compound & space group & case & functional & remark & result \\
\hline
Nd$_{3}$FeO$_{6}$ & No. 36 & - & r2SCAN meta-GGA & without LO-TO splitting & top optical phonon 645 cm-1 \\
antiperovskite La$_{3}$AlN & - & - & r2SCAN meta-GGA & - & bulk modulus 69 GPa \\
CaSb$_{4}$Te$_{7}$ & No. 164 & - & r2SCAN meta-GGA & - & energy of formation -0.41 eV/atom \\
YCoNi (011) & No. 74 & - & r2SCAN meta-GGA & - & adsorption energy of CH3 by r2SCAN -0.22 eV \\
Y$_{16}$Hf$_{4}$N$_{20}$Cl & No. 1 & ISPIN = 1 & r2SCAN meta-GGA & - & volume 14.1 Å³/atom \\
Mo$_3$RbSe$_3$ & P6$_3$/m & - & r2SCAN meta-GGA & - & net moment 0.00 μB/atom \\
Mn$_{3}$Ga$_{2}$O$_{8}$ & No. 12 & - & r2SCAN+U+rVV10 & - & density 5.24 g/cm³; energy above competing phases 75 meV/atom \\
Cs4Ge3I10 & I4/mmm & - & r2SCAN+rVV10 & - & density 4.60 g/cm³; energy above competing phases 8 meV/atom; cohesive energy 2.78 eV/atom \\
LaB$_{2}$C (0001) & No. 166 & - & RPBE & - & adsorption energy of whole H2O in RPBE -0.63 eV \\
TaNi$_{9}$Sb$_{2}$ & No. 123 & - & DFT (PBEsol) & - & net moment 0.00 μB/atom \\
(H3O)4PtHfF12 & P-1 & - & r2SCAN+rVV10 & - & volume 9.7 Å³/atom \\
MnRhBi3 & Cmmm & - & r2SCAN+rVV10 & - & net moment 0.00 μB/atom \\
ZrNi$_{2}$Rh (001) & No. 63 & - & r2SCAN meta-GGA & - & surface energy 2.16 J/m2 \\
ScInS$_{3}$ & No. 12 & - & r2SCAN+rVV10 & - & net moment 0.00 μB/atom \\
Ag$_{2}$Ga$_{2}$TeSe$_{3}$ & No. 5 & - & r2SCAN meta-GGA & - & net moment 0.00 μB/atom \\
Cu$_{2}$ScTe$_{3}$ & No. 12 & - & r2SCAN+rVV10 & - & density 6.22 g/cm³; energy above competing phases 8 meV/atom; cohesive energy 3.95 eV/atom; states at Fermi level 0.38 per eV per atom \\
ThSc$_{2}$Mg & No. 123 & - & r2SCAN meta-GGA & - & density 5.57 g/cm³; energy above competing phases 0 meV/atom; cohesive energy 3.95 eV/atom; states at Fermi level 1.00 per eV per atom \\
Sc$_{5}$PSe$_{4}$ & No. 87 & - & r2SCAN+rVV10 & - & calculated band gap 0.00 eV \\
Sc$_{5}$As$_{4}$Te (001) & No. 71 & - & r2SCAN meta-GGA & - & surface energy 0.73 J/m2 \\
NbFe$_{3}$Al$_{2}$ & No. 12 & - & r2SCAN meta-GGA & - & shear modulus 71 GPa; Young's modulus 179 GPa \\
InAl2As3 & Cc & - & HSE06 hybrid DFT & - & calculated least direct gap 2.04 eV; calculated band gap with spin-orbit coupling 1.94 eV \\
Zr6N5 & C2/m & - & DFT (PBEsol) & - & density 7.22 g/cm³; energy above competing phases -4 meV/atom; states at Fermi level 0.38 per eV per atom \\
Ba2La3Ti3NbO15 & P3c1 & - & HSE06 hybrid DFT & - & calculated least direct gap 4.34 eV \\
PtSnSb & No. 10 & - & r2SCAN meta-GGA & - & bulk modulus 102 GPa \\